Calculated properties

ordered NbAs0.5P0.5 (Imm2), (001)-plane biaxial strain: +1% / DFT-PBE / longest distance from Nb to its first shell of neighbours 2.637 Å / strain normal to the (001) plane -0.930 %
HfTiNb2N4 (Pmm2), -0.75% biaxial strain in the (001) plane / DFT-PBEsol / longest distance from Nb to its first shell of neighbours 2.260 Å / strain normal to the (001) plane 0.597 %
NbW2IrO8 (Cmmm) / DFT-PBE / longest distance from Nb to its first shell of neighbours 2.049 Å
Ta2Nb2V2C5N (Pm), (001)-plane biaxial strain: -1% / DFT-PBEsol / longest distance from Nb to its first shell of neighbours 2.172 Å / strain normal to the (001) plane 1.400 %
TaNbCN (Cm), -2.4% uniaxial strain parallel to [100] / DFT-PBE / longest distance from Nb to its first shell of neighbours 2.284 Å / mean transverse strain 0.711 %
VNbO4 (Cmmm), -1.6% biaxial strain in the (001) plane / DFT-PBEsol / longest distance from Nb to its first shell of neighbours 2.001 Å / strain normal to the (001) plane 1.674 %
NbTiMoN3 (Amm2) / DFT-r2SCAN / longest distance from Nb to its first shell of neighbours 2.198 Å
Ti2Nb2CoRu3 (Fmmm), (100)-plane biaxial strain: -2.25% / DFT-PBEsol (remark: doubtful) / longest distance from Nb to its first shell of neighbours 2.660 Å / strain normal to the (100) plane 3.564 %
Nb3AsP2 (Imm2) / DFT-PBE / longest distance from Nb to its first shell of neighbours 2.628 Å
ordered NbAs0.25P0.75 (C2), (010)-plane biaxial strain: +2% / DFT-PBEsol / longest distance from Nb to its first shell of neighbours 2.590 Å / strain normal to the (010) plane -1.747 %
yttrium niobate (YNbO4) (Cmmm), at 6 GPa / DFT-r2SCAN / longest distance from Nb to its first shell of neighbours 2.039 Å / change in volume -3.074 %
Nb2WMo (Pmm2), +1% biaxial strain in the (001) plane / DFT-PBE / longest distance from Nb to its first shell of neighbours 3.281 Å / strain normal to the (001) plane -1.023 %